DFT results

N on O's site in amorphous In-Ga-Zn oxide (In:Ga:Zn = 1:3:2), at an O site originally bonded to Ga at 1.87 Å, Ga at 1.87 Å, Ga at 1.88 Å by DFT-r2SCAN (remark: a learned potential made the glass; not checked against measurements, and a related check on crystals missed; the RPA puts such levels lower in energy; one site in one model) -> (+/-) transition level below the conduction band 1.22 eV
4H-SiC, complex formed by a N interstitial and a H interstitial, 4H polytype, charge 0, on the C site with 4 Si at 1.88 to 1.90 Å, atom: C with 1 H at 1.09 Å, 1 N at 1.41 Å and 2 Si at 1.81 Å, 1.1 Å from the defect by r²SCAN ΔSCF (remark: such values missed their lab check; it made C-H's shift too negative) -> carbon 1s core-electron binding energy minus its value at the same site in the defect-free lattice 0.73 eV, ΔEB(C 1s) relative to the perfect-crystal C site average 0.70 eV
amorphous In-Ga-Zn oxide (In:Ga:Zn = 2:1:1), O atom (bonded to 3 In and 1 Ga; to 2 In and 1 Ga without the defect; 2.83 Å from the defect) at interstitial H (charge -1; as H on metal; nearest metals Ga at 1.6 Å, In at 2.1 Å, Ga at 2.9 Å, Ga at 3.3 Å and Ga at 3.7 Å) by DFT-r2SCAN (remark: such values missed their lab check; a learned potential made the glass; usually not the lowest form at this charge; includes a lasting rearrangement of the glass) -> NQCC C_Q for ¹⁷O 3.24 MHz, EFG tensor asymmetry 0.72
amorphous indium gallium oxide with an atomic In:Ga ratio of 3:1, O atom (bonded to 3 In; 2.40 Å from the defect) at interstitial H (charge -1; as a hydroxyl; nearest metals In at 2.6 Å, Ga at 2.6 Å, In at 2.8 Å, In at 2.8 Å and In at 3.1 Å) by HSE06 on r²SCAN geometries (remark: such values missed their lab check; a learned potential made the glass; it may ionize in a larger cell; metals trap two of the electrons, and in HSE06 such forms are almost never as stable as charge +1; includes a lasting rearrangement of the glass) -> NQCC C_Q for ¹⁷O 4.69 MHz
MoOI₄* on Si-terminated t-MoSi₂(112) by detailed balance with unit sticking on r²SCAN+rVV10//rev-vdW-DF2 (remark: the same calculation in rev-vdW-DF2 missed its lab check on binding energies; the surface itself rearranges; some starts fell apart, so it may be short-lived) -> log10(kd/s⁻¹) for desorption at 200 °C -30.8, log10(kd/s⁻¹) for desorption at 300 °C -22.2, log10(kd/s⁻¹) for desorption at 400 °C -16.3
S substituting for Al at the Σ5 (210)[001] symmetric tilt grain boundary in L12 Al3Sc, 0.89 solute atoms per nm² by LAK + Landauer transport (remark: the same calculation in r2SCAN missed its lab check on pure metals' clean boundaries; may not be converged) -> ΔRA relative to the clean boundary 0.22 fΩ m², AR 1.79 fΩ m², average reflection probability R 50.6 %, Landauer G/A 0.2836 ×10¹⁵ S/m²
amorphous InGaZnO4 of low density (4.75 g/cm³), O atom (bonded to 2 In, 1 Ga and 1 Zn; 3.64 Å from the defect) at interstitial H (charge -1; as a hydroxyl; nearest metals Zn at 2.4 Å, In at 2.6 Å, In at 2.6 Å, In at 2.9 Å and Zn at 3.2 Å) by DFT-r2SCAN (remark: such values missed their lab check; a learned potential made the glass; it may ionize in a larger cell; metals trap two of the electrons, and in HSE06 such forms are almost never as stable as charge +1) -> NQCC C_Q for ¹⁷O 3.09 MHz, EFG tensor asymmetry 0.49
w-AlN:Gd with Gd at 33.3% of cation sites, (0001) film at 0% biaxial strain, one quasi-random Al32Gd16N48 cell by DFT-r2SCAN (remark: the same calculation in HSE06 missed its lab check; 4f levels left out) -> calculated E_gap (counting any defect levels) 3.0 eV
As(OEt)3 adsorbed on bare Cu(111), coverage 0.67 per nm², reacted: split into C4H10AsO2 (on Cu) and C2H5O (on Cu), 1 As-O bond opened by rev-vdW-DF2 (remark: the same calculation in r2SCAN+rVV10 missed its lab check; other products may be lower) -> reactive chemisorption energy, gas-phase reference (negative = exothermic) -1.32 eV
surface-mediated loss of the CH₃C(O)CHC(CH₂)O ligand, Co(CH₃C(O)CHC(CH₂)O)* → Co* + CH₃C(O)CHC(CH₂)O*, on Al/Co-terminated CoAl(110) by r²SCAN+rVV10//rev-vdW-DF2 (remark: the same calculation in rev-vdW-DF2 missed its lab check; the energy of spin polarization is rev-vdW-DF2's; the saddle has no imaginary mode on a rigid slab; the program warned about an electronic state; may be too high, as its change with spin is borrowed; the slab's lower magnetic state isn't used) -> activation energy from the adsorbed reactant 0.52 eV
(100)-cut slab of B1-ZnO (Fm-3m) with 6 cationic layers and vacuum on both sides, bare by r²SCAN+rVV10 (remark: this method missed its lab check) -> cation layer 1–2 spacing change vs. bulk (layer 1 at surface, avg. of both sides) -1.8 %, cation layer 2–3 spacing change vs. bulk (layer 1 at surface, avg. of both sides) 0.6 %, cation layer 3–4 spacing change vs. bulk (layer 1 at surface, avg. of both sides) -0.2 %
clean Ru(0001) surface, surface Ru atom (bonded to 9 Ru, and to C and Ni of the adsorbate; 0.1 Å above the adsorbate-free surface's top heavy atom; one of 2 alike) beside the adsorbed product of the step Ni(CO)4 → Ni(CO)3* + CO*, coverage 0.99 per nm² by r²SCAN ΔSCF on r²SCAN+rVV10 geometries (remark: its lab check passed, but had no case like this; the product may have lower forms) -> ruthenium 3d5/2 electron binding energy below the Fermi level after calibration against a single experimental peak 279.92 eV, EB(Ru 3d5/2) − EB(substrate Ru 3d5/2) -0.08 eV, Ru 3d5/2 initial-state shift vs. the substrate line -0.20 eV, final-state relaxation term in BE(Ru 3d5/2) − BE(substrate Ru 3d5/2) 0.12 eV
α-cristobalite SiO2(101) with 4.9 single silanols per nm², O atom (in C3H11HfO3Si; bonded to H and Hf; accepting an H bond from O; one of 2 alike) of the adsorbed product of the step Hf-O-H* + SiMe3(NMe2) → Hf-O-SiMe3* + HNMe2 (earlier: HfCl4 binds at O-H and loses Cl as HCl, then H2O replaces the grafted group's Cl with OH, releasing HCl (three times)), coverage 0.61 per nm² by HSE06 ΔSCF on r²SCAN+rVV10 geometries (remark: its lab check passed, but had no case like this; the product may have lower forms) -> O 1s BE (vs. E_vac of the adsorbate-free surface, one-point calibration to experiment) 537.63 eV, EB(O 1s) − EB(substrate O 1s) -0.33 eV
the gas-phase reaction Cu(OiPr) → CuH + Me2CO by PBE0-D3(BJ) -> magnitude of the imaginary vibrational frequency at the first-order saddle point 814 cm⁻¹, length of the C-H bond being cleaved at the first-order saddle point 1.519 angstrom, length of the Cu-O bond being cleaved at the first-order saddle point 1.945 angstrom, Cu···H separation in the TS structure for the nascent bond 1.600 angstrom
attack of HF(aq) that breaks the Si–N bond of Si(OH)₃-NHSiF₃ (a cluster representing silicon nitride), 3 further explicit waters, etchant at 1 mol/L, associative path by ωB97M-V/SMD//B3LYP-D4 (remark: this method missed its lab check) -> Gibbs free energy of the reactant complex relative to the separated reactants at 25 °C 19.2 kJ mol⁻¹, Gibbs energy change at 25 °C on going from the separated reactants to transition state 1 (Si-F formation accompanied by 2 H transfers) 56.6 kJ mol⁻¹, free energy of intermediate 1 (adduct) at 25 °C with respect to the separated reactants 20.1 kJ mol⁻¹, ΔG‡(TS2, H transfer) measured from the separated reactants at 25 °C 43.5 kJ mol⁻¹, relative free energy at 25 °C of the adduct formed as the second intermediate, with the sum of the isolated reactants set to zero 8.6 kJ mol⁻¹, ΔG of the product complex vs. separated reactants (25 °C) -31.0 kJ mol⁻¹
adsorbed cyclo-CH₂CH₂CHCHCH on the Si-terminated (210) surface of TiSi (indexed with b < c < a) by r²SCAN+rVV10//rev-vdW-DF2 (remark: the same calculation in rev-vdW-DF2 missed its lab check) -> energy of formation from CH₄(g) and H₂(g) 5.28 eV